optPBE-vdW run on Ti2ZrMoSe8, S substituting for Se (next to 1 Mo and 2 Ti) in a sheet, 1 in 16 finished: D(E) averaged from about 0.4 eV below to about 0.4 eV above E_F = 0.445 states/eV per atom, spin polarization around the Fermi energy = 15.86 %, net spin magnetic moment per cell = 3.542 μ_B, maximum spin magnetic moment on a single atom = 1.235 μ_B
vdW-DF-cx run on Cr2Co3Ni3 (Fmmm) (remark: doubtful) finished: D(E) averaged from about 0.4 eV below to about 0.4 eV above E_F = 1.225 states/eV per atom, spin polarization around the Fermi energy = 59.31 %, maximum spin magnetic moment on a single atom = 1.611 μ_B